Q: What does PBEsol give for the (0 0 1) surface of La3Mg4 [I4/mmm, #139] (film thickness 16.5 Å)?
A: The work function φ is 2.9 eV.

Q: What does PET-MAD-S 1.6+D3(BJ) (machine-learned potential) give for Sn2PtS5Se [Cm]?
A: The lowest optical-branch frequency at the BZ center (negative for an imaginary mode) is 65.78 cm-1.

Task: estimate the MS1 result for Cl substituting for O in SrRu2O6 [P-31m] (1 in 18).
Answer: total spin moment per cell 5.001 μ_B and maximum spin magnetic moment on a single atom 1.769 μ_B

Q: What does r2SCAN give for the (11-20) surface of Ni2CoMo2Si4 [P-3m1, #164] (film thickness 7.5 Å)?
A: The density of states within about 0.2 eV of the Fermi energy is 0.864 states/eV per atom.

Q: What does HSE06 give for neutral Ge_Sn (site 1 of 4) in ordered Sn0.25Ge0.6875Si0.0625 [P3m1, #156] (48-atom supercell)?
A: The density of states within about 0.4 eV of the Fermi energy is 0.082 states/eV per atom.

Task: estimate the HSE06 result for NiRu2PtGe4 [Pm, #6].
Answer: theoretical highest occupied to lowest unoccupied eigenvalue gap 0.020 eV

Task: estimate the HSE06 result for the (0 0 1) surface of Y2MgTe4 [C2/m, #12] (film thickness 13.1 Å).
Answer: electron affinity (EA) 4.3 eV

Q: What does PBEsol give for Al4Pt7Sn [Cm, #8] (large pair separation)?
A: The density of states within about 0.4 eV of the Fermi energy is 0.348 states/eV per atom.

Q: What does r2SCAN give for Fe_Ru in RuNaF6 [R-3, #148] (1/4 substitution) (remark: doubtful: it relaxed to a cell whose proportions differ from the given one's by over 8%)?
A: The ΔE_sub is 0.5 eV.

Q: What does PET-OMat-S (machine-learned potential) give for Al4Cu5Ni [Cm, #8] (remark: without LO-TO splitting)?
A: The highest phonon wavenumber at q = 0 (without LO–TO splitting) is 382 cm-1.

Q: What does r2SCAN+rVV10 give for Se_Sb (site 2 of 3) in ordered InAs0.4Sb0.6 [Cm, #8] (1/9 substitution) (remark: doubtful)?
A: The ΔE_sub is -0.5 eV.

Q: What does r2SCAN give for the (0 0 1) surface of Hf2MgO5 [Cmcm, #63] (film thickness 15.5 Å)?
A: The ionisation energy is 5.6 eV.

Q: What does r2SCAN give for P_S (3-fold site) in Cr2Ag2SiS6 [C2/m, #12] (1/18 substitution) (remark: not the ground state)?
A: The total spin moment per cell is 17 μ_B and the maximum spin magnetic moment on a single atom is 2.855 μ_B.

Task: estimate the LDA result for the (110) surface of Ca2PdIn [P4/mmm] (9.9 Å film).
Answer: density of states within about 0.2 eV of the Fermi energy 0.511 states/eV per atom

Q: What does HSE06 give for neutral V_Si (8-fold site) in PtZrSi2 [P2_1/m, #11] (32-atom simulation cell, with respect to the elemental phases) (remark: doubtful: it includes the strain energy of another functional's geometry)?
A: The formation energy E_f is 1.8 eV.

Task: estimate the HSE06 result for a neutral Xe interstitial in SrPtTeO6 [P312] (27-atom cell).
Answer: maximum host-atom displacement 0.519 angstrom

Task: estimate the HSE06 result for As_S (site 3 of 4) in ZnCd6S4Se3 [R3m, #160] (1/12 substitution) (remark: doubtful: a missing or small moment may come from starting with too little spin, or none).
Answer: ΔE_sub 2.7 eV

Q: What does HSE06 give for neutral V_Y in Zn3PdY3Si2 [P31m, #157] (27-atom supercell)?
A: The density of states within about 0.4 eV of the Fermi energy is 0.349 states/eV per atom.

Q: What does PBEsol give for Zr8N7 [C2/m, #12]?
A: The density of states within about 0.4 eV of the Fermi energy is 0.315 states/eV per atom.

Task: estimate the HSE06 result for neutral V_Se (site 1 of 3) in Sc5TeSe5 [P-1, #2] (33-atom simulation cell, with respect to the elemental phases) (remark: doubtful: it includes the strain energy of another functional's geometry).
Answer: formation energy E_f 4.5 eV

Q: What does r2SCAN give for the (10-10) surface of Al5ScN6 [P31m, #157] (film thickness 4.8 Å)?
A: The surface energy is 2.5 J/m2.

Task: estimate the rev-vdW-DF2 result for an isolated sheet of ScLuS2Br2 [Pmm2, #25] (layer count 2) (remark: doubtful).
Answer: electron affinity (EA) 4.8 eV

Q: What does PBEsol give for PtFeSr4O8 [Cmmm, #65]?
A: The density of states within about 0.4 eV of the Fermi energy is 0.251 states/eV per atom, the electron spin polarization in an energy window around E_F is -22.54 % and the maximum spin magnetic moment on a single atom is 2.929 μ_B.

Q: What does HSE06 give for neutral Co_Pt in PtCoCa2N [P4/mmm, #123] (30-atom supercell) (remark: doubtful)?
A: The total spin moment per cell is 1.685 μ_B and the maximum spin magnetic moment on a single atom is 1.930 μ_B.

Task: estimate the DD-RSH-CAM result for neutral Sr_i in SnSr4O6 [R-3c, #167] (44-atom supercell).
Answer: theoretical largest gap near E_F 3.740 eV and theoretical highest occupied to lowest unoccupied eigenvalue gap 3.740 eV

Task: estimate the LDA result for InHf6N [R-3, #148].
Answer: density of states within about 0.2 eV of the Fermi energy 0.838 states/eV per atom

Task: estimate the HISS result for the (0 0 1) surface of Zr6N2O [Pnnm, #58] (film thickness 9.7 Å) (remark: doubtful: it includes the strain energy of another functional's geometry).
Answer: surface energy 2.4 J/m2

Task: estimate the PBEsol result for Au4ZrSc5 [P4/mmm, #123] (remark: without LO-TO splitting).
Answer: highest phonon wavenumber at q = 0 (without LO–TO splitting) 244 cm-1

Q: What does PBEsol give for the (1 0 0) surface of ordered InP0.6As0.4 [C2, #5] (film thickness 14.1 Å)?
A: The ionisation energy is 4.5 eV.

Q: What does MACE-MPA-0 (machine-learned potential) give for AlAgZr2 [I4/mmm, #139]?
A: The Voigt–Reuss–Hill shear modulus is 45.26 GPa, the E_VRH is 119.3 GPa, the elastic modulus C11 is 149.7 GPa, the elastic modulus C12 is 71.94 GPa, the elastic modulus C13 is 95.38 GPa and the elastic modulus C33 is 166.3 GPa.

Task: estimate the HSEsol result for HgAg2GeTe4 [I-4, #82].
Answer: theoretical largest gap near E_F 0.437 eV and theoretical highest occupied to lowest unoccupied eigenvalue gap 0.437 eV

Q: What does r2SCAN+D3(BJ) give for an isolated sheet of HfSTe [P3m1, #156] (1L)?
A: The electron affinity (EA) is 4.6 eV.